Within r²SCAN, a freestanding 0.32 nm (11-20) film of palladium silicide (Pd2Si) (space group P-62m) (5 atomic layers, unlike faces with the top one Pd-terminated and cut 0.44 Å above the next Pd layer, 300 K, current along [1-100]) (remark: not checked against measurements) is found to have a bulk-normalized conductivity (CRTA, same τ as bulk) of 0.595.
Within HSE, an N vacancy near the pseudomorphic Al0.5Ga0.5N/GaN(0001) interface (3.6 Å into the GaN from interface 2, the N face, (000-1), of GaN against Al0.5Ga0.5N, at a site bonded to 4 Ga) (remark: one site in one model) is found to have a total spin magnetization in charge state -1 of 0.00 Bohr magnetons and a shortest Ga-Ga distance across the vacancy in charge state -1 of 2.66 angstrom.
Within PBEsol on rescaled r2SCAN geometries, a Br interstitial defect (Br_{i}) in intermetallic RhAl (space group Pm-3m) (under 1 bar each of HBr and H2, if no compound forms) (remark: not checked against measurements; the small cell strains the interstitial, raising its energy) is found to have a log10 of the equilibrium concentration of dissolved Br in atoms per host atom at 100 °C of -130.4, a log10 of the equilibrium concentration of dissolved Br in atoms per host atom at 400 °C of -74.4 and a log10 of the equilibrium concentration of dissolved Br in atoms per host atom at 800 °C of -48.4.
An In atom (bonded to 5 O; 3.59 Å from the defect) at an O vacancy (charge 0; the missing O was bonded to 3 In and 1 Ga; nearest metals Ga at 1.8 Å, In at 2.0 Å, In at 2.0 Å, In at 2.8 Å and In at 3.6 Å) in In-Ga-O in the amorphous phase (In:Ga at. ratio 1:2) was studied in LAK on r2SCAN geometries (remark: such values missed their lab check, which had only other elements; a learned potential made the glass), where its quadrupole coupling constant C_Q of ¹¹⁵In equals 187 MHz.
Within transition-state theory on r2SCAN+rVV10, the reaction Ge-O + NH3 → Ge-NH2 + H-O of one molecule with one Ge-O bond in amorphous GeO2 (at one 1.77 Å bond picked for a low transition state, with the attacked Ge bonded to 4 O, and the leaving O to 2 Ge at an angle of 114° to the bond) (remark: not checked against measurements; a learned potential made the glass; no tunnelling or back reaction) is found to have a log10 of the pre-exponential factor in s⁻¹ at 25 °C, including the zero-point contribution of 14.0, a log10(k/s⁻¹) at 400 °C, with the molecule already next to the bond of 8.8, a reaction rate per bond at 400 °C in equilibrium with a gas reservoir at 1 bar (log10 of the value in s⁻¹) of 4.9, a log10 of the pre-exponential factor in s⁻¹ at 400 °C, including the zero-point contribution of 13.4, a log10(k/s⁻¹) at 900 °C, with the molecule already next to the bond of 10.6 and a reaction rate per bond at 900 °C in equilibrium with a gas reservoir at 1 bar (log10 of the value in s⁻¹) of 4.8.
Cl abstraction from adsorbed SiCl3OC(CH3)(CHC(CH3)(O)) to give adsorbed SiCl2OC(CH3)(CHC(CH3)(O)) and adsorbed Cl on the Sc/Si-terminated ScSi(010) surface (axes c < a < b) was studied in optB88-vdW//rev-vdW-DF2 (remark: the same calculation in rev-vdW-DF2 missed its lab check; a lower, chelated state may have been missed; it probably has a faster way to split), where its forward barrier Ea,fwd, referenced to the adsorbed reactant equals 0.06 eV.
The reaction Ga-N-H* + TaCl5 → Ga-N-TaCl4* + HCl (next cycle's ligand exchange; following N-H* + GaMe3 → N-GaMe2* + CH4 and then N-GaMe2* + NH3 → N-GaMe(NH2)* + CH4 and then N-GaMe(NH2)* + NH3 → N-Ga(NH2)2* + CH4; the grafted Ga is bonded to one N and one NH2 of the surface) on (0001) face of β-Si3N4 bearing 6.0 NH2 and 6.0 NH per 100 Å² (1.50 nm² cell) was studied in transition-state theory on rev-vdW-DF2//r2SCAN+rVV10 (remark: r2SCAN+rVV10 missed its lab check on barriers; the products lie above the transition state), where its log10(k/s⁻¹) for barrier crossing from an intermediate at 100 °C equals 5.9, its log10(k/s⁻¹) for barrier crossing from an intermediate at 200 °C equals 7.7, its log10(k/s⁻¹) for barrier crossing from an intermediate at 300 °C equals 8.8 and its log10(k/s⁻¹) for barrier crossing from an intermediate at 400 °C equals 9.7.
Within HSE, a Ge–S defect pair (Ge_{Si}–S_{Si}) in diamond cubic Si (space group Fd-3m) (charge +1, spin 1/2, about C3v symmetry, nucleus: Si with 3 Si at 2.35 Å and 1 Ge at 2.36 Å, 2.36 Å from the atom with the most spin, mean of 3 alike) is found to have a Voronoi spin population of the atom of 0.021 electrons, a s contribution to the site's PAW-sphere spin magnetisation of -0.001 electrons, a p-projected spin magnetization within the atom's PAW sphere of -0.003 electrons and a d contribution to the site's PAW-sphere spin magnetisation of 0.004 electrons.
Zn and Sn co-doped wurtzite GaN (25% and 25% of cation sites, respectively) (stress-free, one quasi-random Ga24Zn12Sn12N48 cell, lowest unconstrained path found for polarization reversal in 48 formula units) was studied in DFT-LDA (remark: not checked against measurements), where its energy barrier to polarisation reversal, ΔEb equals 105.9 meV per formula unit.
the reaction Cu(hfac)(vtms)* → Cu(vtms)* + hfac* on Al-terminated θ-CuAl2(001) precovered with 5.5 C2H5 per nm² (1.83 nm² cell, hfac: hexafluoroacetylacetonate, vtms: vinyltrimethylsilane, SiC5H12) was studied in r2SCAN+rVV10//rev-vdW-DF2 (remark: the same calculation in rev-vdW-DF2 missed its lab check on clean surfaces' barriers; the surface itself rearranges; it may split as it lands; the layer rearranges into a higher form than its reference, and a lower one may exist; no saddle was found on the path), where its maximum energy along the proposed reaction path, relative to the adsorbed reactant equals 0.65 eV.
Within PBEsol on HSE06 geometries, a Cu–N defect pair (Cu_{Zn}–N_{O}) in zincite (ZnO) (charge -1, spin 1/2, about C3v symmetry, nucleus: O with 4 Zn at 1.95 to 2.03 Å, 4.91 Å from the atom with the most spin, mean of 3 alike) is found to have a ¹⁷O isotropic hyperfine coupling constant of -8.21 MHz, a ¹⁷O anisotropic HFCC A_aniso (A∥ = A_iso + 2A_aniso) of -1.98 MHz, a ¹⁷O nuclear quadrupole coupling e²Qq/h of 0.47 MHz and a Voronoi spin population of the atom of 0.012 electrons.
Within rev-vdW-DF2//r2SCAN+rVV10, the reaction SiF4(g) → SiF3* + F* (dissociative adsorption) at two bonded surface atoms (bare Ge and bare Ge) on otherwise H-passivated Ge(110) surface (1.36 nm² cell) (remark: r2SCAN+rVV10 missed its lab check on barriers; a higher saddle may lie on the way) is found to have an Ea (relative to the adsorbed state) of 0.87 eV, an ETS relative to separated reactants of 0.70 eV, a reverse activation barrier Ea(rev) of 0.97 eV and an overall energy barrier (largest rise from any state to a later one) of 0.87 eV.
Within DD-RSH-CAM, Bi on Zn's site in MgZn7Se8 (space group F-43m) (an ordered alloy, on the 4b site with 4 Se neighbours at a mean 2.47 Å) is found to have a r_min(Bi–Zn), charge state q = -1 of 2.77 angstrom and a distance of the Bi atom from the lattice site, charge -1 of 0.78 angstrom.
A Hf atom (bonded to 5 O at 1.89 to 2.17 Å; 2.9 Å from the defect's centre; 2.8 Å into the amorphous Hf0.5Zr0.5O2 from the SiO2/Hf0.5Zr0.5O2 interface nearest the channel's lower face) at interstitial H (charge +1; 4.9 Å into the amorphous Hf0.5Zr0.5O2 from the SiO2/Hf0.5Zr0.5O2 interface nearest the channel's upper face) in a stack of Hf0.5Zr0.5O2/SiO2/Si(001) was studied in HSE06 ΔSCF (remark: atoms' shifts narrowly missed their lab check; one small model of the interface; a final state kept from drawing electrons into an empty level; the frozen core made Hf's shifts 21% too large in test molecules), where its ΔBE(Hf 4f) vs. the interior mean of defect-free amorphous Hf0.5Zr0.5O2 equals 0.18 eV.
Within transition-state theory on r2SCAN+rVV10, the reaction O-AlMeCl* + O → O-AlCl(CH2)* + OH (hydrogen abstraction by a radical; following O-H* + AlMe2Cl → O-AlMeCl* + CH4; the grafted Al is bonded to one O and two OH of the surface) on α-Al2O3(0001) hydroxylated to 15.3 bridging OH/nm² (1.37 nm² cell) (remark: not checked against measurements) is found to have a base-10 logarithm of the forward reaction rate constant (s⁻¹) from the adsorbed complex at 100 °C of 10.4, a base-10 logarithm of the forward reaction rate constant (s⁻¹) from the adsorbed complex at 200 °C of 10.9, a base-10 logarithm of the forward reaction rate constant (s⁻¹) from the adsorbed complex at 300 °C of 11.3 and a base-10 logarithm of the forward reaction rate constant (s⁻¹) from the adsorbed complex at 400 °C of 11.5.
An O atom (bonded to 1 In, 1 Ga and 1 Zn; 2.73 Å from the defect) at an O vacancy (charge +2; the missing O was bonded to 1 In, 2 Ga and 1 Zn; nearest metals In at 2.3 Å, Ga at 2.3 Å, Ga at 2.4 Å, Zn at 2.9 Å and Ga at 3.0 Å) in amorphous InGaZnO_x (In/Ga/Zn molar ratio 3/2/1) was studied in r²SCAN (remark: not checked against measurements; a learned potential made the glass; without the cell's charged background, about 0.2 eV higher per unit of positive charge; with the core hole its sign may differ), where its initial-state O 1s core-level binding energy shift relative to the O average in the defect-free film equals -0.04 eV and its O 1s binding energy shift in the initial-state approximation, relative to the same atom without the defect equals 0.33 eV.